Calculated properties

boundary diffusion of Cl along the commensurate (coincidence) Ir(111)/3C-SiC(111) interface, Si termination, near-coincidence 4:3 cell, rotated through 30°, SiC layer under 1.9% and 1.9% in-plane strain
functional: DFT-PBEsol
remark: the same calculation in r2SCAN missed its lab check; an idealized interface
energy of substitutional Cl relative to the lowest-energy Cl configuration there: 0.25 eV
energy difference between the substitutional Cl–vacancy pair on Ir sites and the most stable state of Cl there: 0.00 eV